DFT results

Crystal & Case & Method & Distance between the Nb and Cl atoms of the bond being broken [Å] & Nb–Cl Mayer BO (bond being broken) & Distance between the H and O atoms of the bond being broken [Å] & H–O Mayer BO (bond being broken) & Incipient Nb–O bond distance [Å] & Mayer bond order of the incipient Nb···O bond \\
\hline
saddle point for the gas-phase Nb(OH)Cl4 + H2O → Nb(OH)2Cl3 + HCl protonolysis reaction & reaction path with spin multiplicity 1 & ωB97X-D3(BJ) & 2.80 & 0.45 & 1.42 & 0.24 & 2.02 & 0.78 \\